hybrid DFT (HSE06) gives Ni on Al's site in InAl3As4 in P-43m (an ordered alloy, with the pure elements as reservoirs) (remark: a hybrid suits this metal reservoir poorly; not checked against measurements) an E_form (EF at midgap) of 1.42 eV, a q minimizing the formation energy E_f(q) at EF = Eg/2 above the VBM of -1 e, a formation energy at the VBM for charge state 0 of 2.25 eV, a formation energy at the VBM for charge state -1 of 2.49 eV and a formation energy at the VBM for charge state -2 of 4.25 eV.
hybrid DFT (HSE06) predicts that rhodium substituting for yttrium (Rh(Y)) in YAG (Y3Al5O12) in Ia-3d (μi = μi(pure element) for every species) (remark: a hybrid suits this metal reservoir poorly; not checked against measurements) has an E_form (EF at midgap) of 9.29 eV, a q minimizing the formation energy E_f(q) at EF = Eg/2 above the VBM of -1 e, a formation energy at the VBM for charge state +2 of 7.25 eV, a formation energy at the VBM for charge state +1 of 7.79 eV, a formation energy at the VBM for charge state 0 of 9.59 eV and a formation energy at the VBM for charge state -1 of 12.43 eV.
r2SCAN+rVV10 with HSE06 band edges predicts that Sn on Sb's site in orthorhombic Sb2Se3 in Pnma (on the 4c site with 5 Se neighbours at a mean 2.84 Å, with the pure elements as reservoirs) (remark: not checked against measurements) has an E_form (EF at midgap) of -0.15 eV and a q minimizing the formation energy E_f(q) at EF = Eg/2 above the VBM of -1 e.
rev-vdW-DF2 with HSE06 band edges gives Gd on Mg's site in MgAl2O4 spinel in Fd-3m (with the pure elements as reservoirs) (remark: the guest's 4f shell is frozen; not checked against measurements) an E_form (EF at midgap) of 0.28 eV and a q minimizing the formation energy E_f(q) at EF = Eg/2 above the VBM of 1 e.
r2SCAN+rVV10 with HSE06 band edges predicts that Sc on Bi's site in rhombohedral Bi2Se3 in R-3m (with the pure elements as reservoirs) (remark: not checked against measurements) has an E_form (EF at midgap) of -3.61 eV and a q minimizing the formation energy E_f(q) at EF = Eg/2 above the VBM of 0.00 e.
r2SCAN+rVV10 with HSE06 band edges gives nitrogen substituting for antimony (N(Sb)) in GaAlSb2 in P-4m2 (ordered alloy, chemical potentials referenced to the elemental phases) (remark: not checked against measurements) an E_form (EF at midgap) of 0.83 eV and a q minimizing the formation energy E_f(q) at EF = Eg/2 above the VBM of 0.00 e.
rev-vdW-DF2 with HSE06 band edges gives interstitial H in zinc-blende CdTe in F-43m (with the pure elements as reservoirs) (remark: not checked against measurements) an E_form (EF at midgap) of 1.09 eV and a q minimizing the formation energy E_f(q) at EF = Eg/2 above the VBM of 1 e.
r2SCAN with HSE06 band edges predicts that arsenic substituting for zinc (As(Zn)) in MgZn3Se4 in P-43m (alloy with ordered site occupancies, growth conditions best suited to forming the defect, μ_As − μ_As(elemental) = -0.01 eV, μ_Zn − μ_Zn(elemental) = -1.48 eV) (remark: not checked against measurements) has an E_form (EF at midgap) of 1.40 eV.
hybrid DFT (HSE06) gives vanadium (V, which isn't a vacancy) on Ti's site in rhombohedral BaTiO3 in R3m (with the pure elements as reservoirs) (remark: a hybrid suits this metal reservoir poorly; not checked against measurements) an E_form (EF at midgap) of 1.83 eV, a q minimizing the formation energy E_f(q) at EF = Eg/2 above the VBM of 1 e, a formation energy at the VBM for charge state +1 of -0.25 eV, a formation energy at the VBM for charge state 0 of 2.02 eV, a formation energy at the VBM for charge state -1 of 4.70 eV and a formation energy at the VBM for charge state -2 of 8.00 eV.
rev-vdW-DF2 with HSE06 band edges gives niobium substituting for aluminum (Nb(Al)) in CuAu-I GaAlAs2 (ordered alloy, chemical potentials referenced to the elemental phases) (remark: not checked against measurements) an E_form (EF at midgap) of 2.50 eV and a q minimizing the formation energy E_f(q) at EF = Eg/2 above the VBM of 0.00 e.
rev-vdW-DF2 with HSE06 band edges gives Ca on Al's site in rhombohedral LaAlO3 in R-3c (with the pure elements as reservoirs) (remark: not checked against measurements) an E_form (EF at midgap) of 3.53 eV and a q minimizing the formation energy E_f(q) at EF = Eg/2 above the VBM of -1 e.
hybrid DFT (HSE06) predicts that bromine substituting for antimony (Br(Sb)) in Al2SbAs in P-4m2 (ordered alloy, chemical potentials referenced to the elemental phases) (remark: not checked against measurements) has an E_form (EF at midgap) of 0.69 eV, a q minimizing the formation energy E_f(q) at EF = Eg/2 above the VBM of 2 e, a formation energy at the VBM for charge state +2 of -0.66 eV and a formation energy at the VBM for charge state 0 of 0.98 eV.